First-principles data

| crystal | symmetry | functional | magnetic moment [μB per atom] |
|---|---|---|---|
| BiIrMg | F-43m, #216 | r2SCAN+rVV10 | 0.00 |